H/Si(001)-(2×1), reaction SiHCl(g) + H* → SiH2Cl* (insertion in a surface bond) at a surface Ge atom next to Si, 2.36 nm² supercell
functional: transition-state theory on rev-vdW-DF2//r2SCAN+rVV10
remark: not checked against measurements; a lower path may exist
lg(r/s⁻¹) per free surface site, gas → TS, 1 Torr, 600 °C: 4.5
lg(r/s⁻¹) per free surface site, gas → TS, 1 Torr, 800 °C: 4.1
lg(r/s⁻¹) per free surface site, gas → TS, 1 Torr, 1000 °C: 3.8
log₁₀ of the first-order rate constant for reaction from the adsorbed state, in s⁻¹, at 400 °C: 10.5
log₁₀ of the first-order rate constant for reaction from the adsorbed state, in s⁻¹, at 600 °C: 11.0
log₁₀ of the first-order rate constant for reaction from the adsorbed state, in s⁻¹, at 800 °C: 11.4

Lu$_{2}$MgGe$_{2}$ (space group P4/mbm, #127), crystal structure from r2SCAN
functional: hybrid DFT (HSE06)
ρ₀λ product along a (constant mean free path approximation): 43.6 ×10⁻¹⁶ Ω m²
c-axis ρ₀λ figure of merit in the constant-mean-free-path approximation: 22.3 ×10⁻¹⁶ Ω m²
ratio λ/⟨σ⟩ of mean free path to direction-averaged conductivity (constant λ): 33.1 ×10⁻¹⁶ Ω m²

Ga$_{2}$O$_{3}$ with an amorphous structure, O vacancy (charge +1; the missing O was bonded to 3 Ga; nearest metals Ga at 1.7 Å, Ga at 1.9 Å, Ga at 2.4 Å, Ga at 3.3 Å and Ga at 3.6 Å)
functional: DFT (r2SCAN)
remark: not checked against measurements; a learned potential made the glass; this form is never the stable one in HSE06
RMS field spread σ$_{B}$ of the whole In, Ga and H EPR hyperfine pattern about its center of gravity: 61.1 mT
RMS field spread σ$_{B}$ of the whole In, Ga and H EPR hyperfine pattern about its center of gravity (largest single-nucleus contribution excluded): 40.5 mT
normalized participation ratio of the spin density (~180-atom cell): 0.047

the reaction N2H4* + I* → NH2NH* + HI* on Mo(110)
functional: rev-vdW-DF2
remark: this method missed its lab check
activation energy relative to the separately adsorbed reactants: 2.04 eV

3-atom Ru cluster on chlorinated monoclinic HfO2(-111), with 2.3 terminal Cl and 6.9 bridging Cl per nm², lowest-energy configuration found, surface reaction allowed
functional: DFT (PBEsol)
remark: the same calculation in r2SCAN+rVV10 missed its lab check; may include a change of the surface itself; it reacts with the surface, and a lower structure may well be missing
E$_{b}$/n relative to isolated adatoms (positive = attractive): 0.52 eV
E$_{f}$/atom, referenced to the bulk metal: 2.45 eV
average energy per atom needed to remove all atoms of the cluster from the surface to vacuum as free atoms: 5.31 eV

Zr$_{2}$Ni$_{3}$Si$_{4}$ (space group Cmce, #64), r2SCAN cell and atomic positions, with b > c > a
functional: DFT (r2SCAN)
Fermi velocity averaged over the Fermi surface: 4.02 ×10⁵ m/s

reaction HF + Si(OH)$_{3}$(OSiF$_{2}$(OH)) → SiF$_{2}$(OH)$_{2}$ + SiF(OH)$_{3}$ in aqueous solution, 1 molar in pure water, molecules treated as undissociated, explicit solvent omitted
functional: PBE0-D3(BJ)/SMD//B3LYP-D4
remark: checked against only a few measurements; the continuum hydrates HF too weakly
free energy of reaction ΔG$_{r}$ (T = 25 °C): -35.0 kJ mol⁻¹

Rb–Ru pair (neutral atoms, isolated), lowest state found, E$_{int}$/V$_{nn}$, with V$_{nn}$ the nuclear repulsion energy
functional: scalar-relativistic r2SCAN
remark: not checked against measurements
interatomic screening function at 2.2 Å separation: 2.67e-05
interatomic screening function at 2.4 Å separation: -2.88e-05
interatomic screening function at 2.6 Å separation: -7.15e-05

the gas-phase protolysis SiHCl3 + CH3CH(CH3)OH → SiCl3OCH(CH3)2 + H2
functional: transition-state theory with Eckart tunneling on ωB97M-V//ωB97X-D3(BJ)
remark: this method missed its lab check on rates
log10(k$_{∞}$/cm³ molecule⁻¹ s⁻¹) at 100 °C: -30.1
log10(k$_{∞}$/cm³ molecule⁻¹ s⁻¹) at 200 °C: -27.2
log10(k$_{∞}$/cm³ molecule⁻¹ s⁻¹) at 300 °C: -25.2
log10(k$_{∞}$/cm³ molecule⁻¹ s⁻¹) at 400 °C: -23.7

α-cristobalite SiO$_{2}$(101) surface with 4.9 single silanol groups per nm², Mo atom (in C4H13MoN2; bonded to H and 2 N, and to O of the surface) of the adsorbed product of the step O-Mo(NMe2)3* → O-MoH(NMe2)2* + MeN=CH2 (earlier: Mo(NMe2)4 binds at O-H and loses NMe2 as HNMe2), surface coverage 0.61 nm⁻²
functional: r2SCAN+rVV10
remark: not fully relaxed in its magnetic state; the product may have lower forms
d_Mo-H: 1.72 Å
minimum bond distance r$_{min}$(Mo–N): 1.89 Å
Mo-N bond length (max): 1.90 Å
length of the Mo-O bond to the substrate: 1.90 Å
perpendicular height above the outermost heavy atom of the adsorbate-free substrate: 1.3 Å

the first transition state in the aqueous cleavage of the Si-O bond of Si(OSiH3)F2-OSiH3 (a cluster model of SiO2) by water (helped by ethylenediamine), 3 further explicit waters, etchant at 1 mol/L, associative path; at this point: Si-O forms
functional: ωB97M-V/SMD//B3LYP-D4
Wiberg bond index of the Si–O bond to the leaving group: 0.76
IAO charge on the central Si atom: 2.02 e
q$_{IAO}$(leaving O): -1.01 e
Wiberg bond index of the forming Si–O bond: 0.18

amorphous Al$_{2}$O$_{3}$ with 7.2 OH per 100 Å² of surface, reaction Mo(MeCp)(CO)2(NO) → Mo(MeCp)(CO)(NO)* + CO (Mo(MeCp)(CO)2(NO) = dicarbonyl(methylcyclopentadienyl)(nitrosyl)molybdenum) at a full inhibitor layer of (dimethylamino)trimethylsilane (bound by SiMe3(NMe2) + H* → SiC3H9* + C2H7N; 2.7 per nm²), 1.11 nm² supercell, gas pressure 10 Pa
functional: transition-state theory on rev-vdW-DF2//r2SCAN+rVV10
remark: not checked against measurements; an unconfirmed saddle; one patch of a glass that a learned potential made; the slab has a lower form; with estimated vibrations
log10 of the net rate per site in s⁻¹ at 150 °C, ignoring competing reactions: -30.2
log10 of the net rate per site in s⁻¹ at 250 °C, ignoring competing reactions: -24.9
log10 of the net rate per site in s⁻¹ at 350 °C, ignoring competing reactions: -21.3

bare TiN(100), reaction C2H3O2* → C2H3O* + O* at a full inhibitor layer of acetic acid (bound by AcOH → C2H3O2* + ½ H2; 5.6 per nm²), 1.78 nm² cell
functional: RPBE//r2SCAN+rVV10
remark: r2SCAN+rVV10 missed its lab check on layers' densities and losses; the products may lie far above their lowest places
ΔE$_{rxn}$ to the adsorbed products: 2.27 eV

Si (space group Fd$\bar{3}$m, #227), Ti_i at the 90° Shockley partial, Burgers vector 1/6⟨112⟩, line along ⟨110⟩, glide plane (111), core structure: glide set, with the double-period reconstruction, one defect per 15.4 Å of line
functional: DFT (r2SCAN)
remark: this method missed its lab check
binding energy to the dislocation in charge state +1 (positive = attractive): 0.42 eV

interstitial Cl in amorphous In-Ga-Zn oxide (In:Ga:Zn = 2:1:2), charge -1, as a chloride ion, with Cl bonded to Zn at 2.62 Å, In at 2.62 Å, Zn at 2.83 Å, Zn at 2.83 Å
functional: DFT (r2SCAN)
remark: a learned potential made the glass
highest harmonic LVM wavenumber of the defect in a rigid host: 270 cm⁻¹
atoms-in-molecules (AIM) charge on that chlorine atom: -0.69 e

the reaction AlH3(N(CH3)3)* → AlH2(N(CH3)3)* + H* on Al/Ni-terminated NiAl(110) precovered with 4.3 CO per nm², 0.94 nm² cell
functional: harmonic transition-state theory on rev-vdW-DF2
remark: this method missed its lab check on clean surfaces' barriers; may be too fast, as any rise to the separated fragments isn't counted
log10 k$_{f}$(200 °C) in s⁻¹: 12.0
log10 k$_{f}$(300 °C) in s⁻¹: 12.2
log10 k$_{f}$(400 °C) in s⁻¹: 12.3
log₁₀ of the reaction probability per gas-surface collision at 300 °C, without blocking by the layer: 0.0

HfO$_{2}$ (polar orthorhombic, Pca2_1) co-doped with La on 3.12% and Al on 3.12% of cation sites, with charge-compensating vacancies on 1.56% of the O sublattice, zero stress, single Hf$_{30}$LaAlO$_{63}$ SQS, homogeneous polarization switching via the tetragonal phase
functional: r2SCAN+rVV10
remark: the tetragonal structure is distorted
average relative displacement of anions and cations on polarization reversal: 0.524 Å
mean effective charge of an anion over its switching displacement: -1.96 e

reaction EtCpH* → (EtCp)* + H* on Ni/Si-terminated NiSi(111), EtCpH: 1-ethylcyclopentadiene
functional: harmonic transition-state theory on RPBE//rev-vdW-DF2
log10 k$_{f}$(200 °C) in s⁻¹: 8.2
log10 k$_{f}$(300 °C) in s⁻¹: 9.1
log10 k$_{f}$(400 °C) in s⁻¹: 9.8
log₁₀(k_−1/s⁻¹), reverse step, per site with θ = 1 for each reacting adsorbate, T = 300 °C: 3.8
log10 of the reactive uptake coefficient per gas-surface collision at T = 300 °C: -5.8

Ga (space group Cmcm, #63), monocrystalline with (111) top facet, current flow along [1$\bar{1}$0], zero surface specularity
functional: r2SCAN + a Boltzmann size-effect model
remark: not checked against measurements; the lattice has imaginary phonons at 295 K in one or more functionals
square-wire resistivity at 295 K and 5 nm linewidth: 30.7 micro-ohm cm
square-wire resistivity at 295 K and 10 nm linewidth: 20.2 micro-ohm cm
square-wire resistivity at 295 K and 20 nm linewidth: 15.0 micro-ohm cm

the reaction AlH(CH3)Cl* → Al(CH3)Cl* + H* on Al-terminated RuAl(100)
functional: rev-vdW-DF2
remark: this method missed its lab check
transition-state energy relative to the adsorbed reactant: 1.04 eV
transition-state level on the energy profile, with the gas-phase reactant as zero: -1.25 eV

C (space group Fd$\bar{3}$m, #227), C$_\text{i}$-H$_\text{i}$ pair, charge 0, spin 1/2, about Cs symmetry, nucleus: C with 4 C at 1.49 to 1.56 Å, 2.21 Å from the atom with the most spin, mean of 2 alike
functional: hybrid DFT (HSE06)
¹³C isotropic hyperfine parameter a$_{iso}$: 37.4 MHz
dipolar ¹³C hyperfine coupling constant T (A∥ = a$_{iso}$ + 2T): 3.38 MHz
local spin population from Voronoi analysis: 0.029 electrons
local s-channel spin population (PAW-sphere projection): 0.005 electrons
p-orbital spin population in the atom's PAW sphere: 0.014 electrons

bare Co(0001), reaction MoOF4 → MoOF3* + F*, 0.84 nm² cell, gas at 10 Pa
functional: transition-state theory on r2SCAN+rVV10
remark: this method missed its lab check on sticking probabilities; no saddle was found; the adsorbed molecule has a nearly broken bond; the product can fall back, so it assumes a further step that takes 1 s
log10 of the net rate per site in s⁻¹ at 150 °C, ignoring competing reactions: 4.3
log10 of the net rate per site in s⁻¹ at 250 °C, ignoring competing reactions: 4.2
log10 of the net rate per site in s⁻¹ at 350 °C, ignoring competing reactions: 4.0
log10 of the net rate per site in s⁻¹ at 450 °C, ignoring competing reactions: 2.1

wurtzite-structure Al$_{0.75}$Sc$_{0.25}$N with 8.33% of its cation sites occupied by Ga, (0001) film, biaxial strain ε = -1%, one Al$_{32}$Sc$_{12}$Ga$_{4}$N$_{48}$ quasirandom cell, no domain walls
functional: DFT (r2SCAN)
remark: the same calculation in r2SCAN+rVV10 missed its lab check
d33,f (clamped film, out-of-plane): 6.24 pm/V

gas-phase reaction LaMe3 → LaMe2 + Me
functional: ωB97M-V//PBE0-D3(BJ)
remark: not checked against measurements
reaction enthalpy for bond cleavage at 298 K: 269.5 kJ mol⁻¹
reaction Gibbs energy, Δ$_{r}$G, at T = 298 K and p = 1 bar: 228 kJ mol⁻¹
reaction Gibbs energy, Δ$_{r}$G, at T = 500 K and p = 1 bar: 198 kJ mol⁻¹
reaction Gibbs energy, Δ$_{r}$G, at T = 700 K and p = 1 bar: 168 kJ mol⁻¹